DFT results

transition-state theory on r²SCAN+rVV10 run on Si(100) (2×1) reconstructed surface with every dimer atom capped by one H, reaction Si-H* + HfCp(OMe)3 → Si-Hf(C5H5)(OMe)2* + MeOH (HfCp(OMe)3 = (cyclopentadienyl)trimethoxohafnium), 1.18 nm² cell, gas at 10 Pa (remark: this method missed its lab check on sticking probabilities; with estimated vibrations) finished: log10 of the pre-exponential factor for the reaction from the adsorbed state in s⁻¹ at 250 °C = 11.4, log10[k(250 °C)/s⁻¹] for the adsorbed precursor state reacting = 0.3
transition-state theory on r²SCAN+rVV10 run on amorphous Si3N4 with surface densities of 4.3 NH2 and 4.3 NH per nm², reaction [C5H9O2]* + HfCl4 → Cl* + [C5H9O2]HfCl3 at a full inhibitor layer of pivalic acid (bound by tBuCOOH + NH2* → C5H9O2* + NH3; 3.4 per nm²), less one molecule per cell,, 1.16 nm² cell, gas at 10 Pa (remark: not checked against measurements; an unconfirmed saddle; its edge-sharing tetrahedra may be unusually reactive; one patch of a glass that a learned potential made; the slab has a lower form; with estimated vibrations) finished: log10 of the pre-exponential factor for the reaction from the adsorbed state in s⁻¹ at 250 °C = 13.1, log10[k(250 °C)/s⁻¹] for the adsorbed precursor state reacting = -6.0
transition-state theory on r²SCAN+rVV10 run on bare W(110), reaction Mo(NtBu)2(NMe2)2 → Mo(NtBu)2(NMe2)* + NMe2* (Mo(NtBu)2(NMe2)2 = bis(tert-butylimido)bis(dimethylamido)molybdenum) at a full inhibitor layer of butylphosphonic acid (bound by BuPO3H2 → PC4H10O3* + ½ H2; 5.4 per nm²), 1.48 nm² cell, gas at 10 Pa (remark: not checked against measurements; a surface atom is drawn up, over an unknown barrier; from a constrained structure, not a true saddle; its electronic state is in doubt; with estimated vibrations) finished: log10 of the pre-exponential factor for the reaction from the adsorbed state in s⁻¹ at 250 °C = 9.3, log10[k(250 °C)/s⁻¹] for the adsorbed precursor state reacting = -100.9
transition-state theory on r²SCAN+rVV10 run on bare (111) face of copper, reaction RuO4 → RuO3* + O* at a full inhibitor layer of butylphosphonic acid (bound by BuPO3H2 → PC4H10O3* + ½ H2; 5.4 per nm²), 1.48 nm² cell, gas at 10 Pa (remark: not checked against measurements; a higher saddle may lie on the way; from a constrained structure, not a true saddle; the adsorbed precursor is ionized, so this holds only at about one per cell; the inhibitors move aside, over an unknown barrier; with estimated vibrations) finished: log10 of the pre-exponential factor for the reaction from the adsorbed state in s⁻¹ at 250 °C = 11.6, log10[k(250 °C)/s⁻¹] for the adsorbed precursor state reacting = -2.6
transition-state theory on r²SCAN+rVV10 run on methylated a-SiO2 (SiOCH model) with 2.8 Si-CH3 and 1.4 OH per nm², reaction [C2H3O2]* + Ru(dmpd)2 → dmpd* + [C2H3O2]Ru(dmpd) (Ru(dmpd)2 = bis(2,4-dimethylpentadienyl)ruthenium) at a full inhibitor layer of acetic acid (bound by AcOH + OH* → C2H3O2* + H2O; 0.7 per nm²), 1.45 nm² cell, gas at 10 Pa (remark: not checked against measurements; a higher saddle may lie on the way; a spectator ligand has slipped on or left its metal; from a constrained structure, not a true saddle; one patch of a glass that a learned potential made; the slab may have a lower form; with estimated vibrations) finished: log10 of the pre-exponential factor for the reaction from the adsorbed state in s⁻¹ at 250 °C = 14.4, log10[k(250 °C)/s⁻¹] for the adsorbed precursor state reacting = -20.9
transition-state theory on r²SCAN+rVV10 run on hydroxylated monoclinic ZrO2(-111), with 4.5 bridging OH per nm², reaction Mo(CO)6 → MoC6O6* (in which its C bonds to the surface's O), 1.33 nm² cell, gas at 10 Pa (remark: this method missed its lab check on sticking probabilities; with estimated vibrations) finished: log10 of the pre-exponential factor for the reaction from the adsorbed state in s⁻¹ at 250 °C = 12.6, log10[k(250 °C)/s⁻¹] for the adsorbed precursor state reacting = 4.9
transition-state theory on r²SCAN+rVV10 run on bare TiSi2 (C54) (001), reaction MoO2Br2 → MoOBr2* + O*, 1.57 nm² cell, gas at 10 Pa (remark: this method missed its lab check on sticking probabilities; a higher saddle may lie on the way; includes a rearrangement of the surface; other bonds change too; the slab has a lower form; with estimated vibrations) finished: log10 of the pre-exponential factor for the reaction from the adsorbed state in s⁻¹ at 250 °C = 13.0, log10[k(250 °C)/s⁻¹] for the adsorbed precursor state reacting = 10.7
transition-state theory on r²SCAN+rVV10 run on amorphous WO3 with 4.1 OH per nm² (a model of tungsten's native oxide), reaction O-[C3H9Si]* + HfCl4 → O-HfCl3* + [C3H9Si]Cl at a full inhibitor layer of (dimethylamino)trimethylsilane (bound by SiMe3(NMe2) + H* → SiC3H9* + C2H7N; 2.7 per nm²), 1.46 nm² cell, gas at 10 Pa (remark: not checked against measurements; from a constrained structure, not a true saddle; one patch of a glass that a learned potential made; with estimated vibrations) finished: log10 of the pre-exponential factor for the reaction from the adsorbed state in s⁻¹ at 250 °C = 11.8, log10[k(250 °C)/s⁻¹] for the adsorbed precursor state reacting = -7.0
transition-state theory on r²SCAN+rVV10 run on bare Ru(0001), reaction [C11H19O2]* + HfCp(NMe2)3 → NMe2* + [C11H19O2]Hf(C5H5)(NMe2)2* (HfCp(NMe2)3 = (cyclopentadienyl)tris(dimethylamido)hafnium) at a full inhibitor layer of 2,2,6,6-tetramethyl-3,5-heptanedione (enol) (bound by Hthd → C11H19O2* + ½ H2; 1.9 per nm²), 1.57 nm² cell, gas at 10 Pa (remark: not checked against measurements; from a constrained structure, not a true saddle; with estimated vibrations) finished: log10 of the pre-exponential factor for the reaction from the adsorbed state in s⁻¹ at 250 °C = 8.4, log10[k(250 °C)/s⁻¹] for the adsorbed precursor state reacting = -18.6
transition-state theory on r²SCAN+rVV10 run on Mo(110) with a (2×1) overlayer of 0.5 ML O in threefold hollow sites, reaction BuSH → SBu* + H* (by S-H scission, with the H going to the surface's O; BuSH = butanethiol), 1.12 nm² cell, gas at 10 Pa (remark: this method missed its lab check on sticking probabilities) finished: log10 of the pre-exponential factor for the reaction from the adsorbed state in s⁻¹ at 250 °C = 13.0, log10[k(250 °C)/s⁻¹] for the adsorbed precursor state reacting = 11.0
transition-state theory on r²SCAN+rVV10 run on pristine TiN(100), reaction [C2H6N]* + Mo(PhEt)2 → [C2H6N]Mo(PhEt)* + PhEt (Mo(PhEt)2 = bis(ethylbenzene)molybdenum) at a full inhibitor layer of bis(dimethylamino)dimethylsilane (bound by SiMe2(NMe2)2 → SiC4H12N* + C2H6N*; 1.1 per nm²), 1.78 nm² cell, gas at 10 Pa (remark: not checked against measurements; from a constrained structure, not a true saddle; the true top may be higher; with estimated vibrations) finished: log10 of the pre-exponential factor for the reaction from the adsorbed state in s⁻¹ at 250 °C = 12.8, log10[k(250 °C)/s⁻¹] for the adsorbed precursor state reacting = -6.9
transition-state theory on r²SCAN+rVV10 run on amorphous Al2O3 with 7.2 OH per nm², reaction MoCl5 → MoCl4* + Cl* at a full inhibitor layer of 1,2,4-triazole (bound by triazole + OH* → C2H2N3* + H2O; 2.7 per nm²), 1.11 nm² cell, gas at 10 Pa (remark: not checked against measurements; from a constrained structure, not a true saddle; one patch of a glass that a learned potential made; the slab has a lower form; the top may be a constrained point on the way into the layer; with estimated vibrations) finished: log10 of the pre-exponential factor for the reaction from the adsorbed state in s⁻¹ at 400 °C = 11.6, log10[k(400 °C)/s⁻¹] for the adsorbed precursor state reacting = 3.2
transition-state theory on r²SCAN+rVV10 run on amorphous Ta2O5 with 4.7 OH per nm², reaction [C4H9S]* + HfCl4 → Cl* + [C4H9S]HfCl3 at a full inhibitor layer of butanethiol (bound by BuSH + OH* → C4H9S* + H2O; 3.1 per nm²), 1.27 nm² cell, gas at 10 Pa (remark: not checked against measurements; a lower path may exist; from a constrained structure, not a true saddle; one patch of a glass that a learned potential made; the products lie above the transition state; the slab has a lower form; the top may be a constrained point on the way into the layer; with estimated vibrations) finished: log10 of the pre-exponential factor for the reaction from the adsorbed state in s⁻¹ at 250 °C = 13.1, log10[k(250 °C)/s⁻¹] for the adsorbed precursor state reacting = 1.2
transition-state theory on r²SCAN+rVV10 run on amorphous MoO3 with 4.1 OH/nm² (model of the native oxide on Mo), reaction [C2H5O]* + MoCl5 → Cl* + [C2H5O]MoCl4 at a full inhibitor layer of ethanol (bound by EtOH + OH* → C2H5O* + H2O; 3.4 per nm²), less one molecule per cell,, 1.46 nm² cell, gas at 10 Pa (remark: not checked against measurements; one patch of a glass that a learned potential made; with estimated vibrations) finished: log10 of the pre-exponential factor for the reaction from the adsorbed state in s⁻¹ at 400 °C = 13.2, log10[k(400 °C)/s⁻¹] for the adsorbed precursor state reacting = 6.1
transition-state theory on r²SCAN+rVV10 run on native copper oxide modeled as Cu2O(100) with 5.6 bridging OH nm⁻², reaction [C4H9O3P]H* + MoCl5 → [C4H9O3P]MoCl4* + HCl at a full inhibitor layer of butylphosphonic acid (bound by BuPO3H2 + OH* → PC4H10O3* + H2O; 5.6 per nm²), less one molecule per cell,, 1.43 nm² cell, gas at 10 Pa (remark: not checked against measurements; from a constrained structure, not a true saddle; its electronic state is in doubt; the adsorbed precursor is ionized, so this holds only at about one per cell; the reference layer relaxed to a lower form; the true top may be higher; with estimated vibrations) finished: log10 of the pre-exponential factor for the reaction from the adsorbed state in s⁻¹ at 400 °C = 11.6, log10[k(400 °C)/s⁻¹] for the adsorbed precursor state reacting = -2.1
transition-state theory on r²SCAN+rVV10 run on (0001)-oriented 4H-SiC whose topmost Si atoms each carry one chemisorbed H, reaction Si-H* + MoOCl4 → Si-MoOCl3* + HCl, 0.98 nm² cell, gas at 10 Pa (remark: this method missed its lab check on sticking probabilities; a lower path may exist; a spin crossing wasn't calculated; an electron probably moves on adsorption; on the hexagonally stacked one of this polytype's two terraces; with estimated vibrations) finished: log10 of the pre-exponential factor for the reaction from the adsorbed state in s⁻¹ at 250 °C = 11.6, log10[k(250 °C)/s⁻¹] for the adsorbed precursor state reacting = -13.4